Simulation summary

Task: estimate the r²SCAN+D4 result for monoclinic C₂H₄O₂SeS (Pc).
Answer: density 2.46 g/cm³ and energy above competing phases 319 meV/atom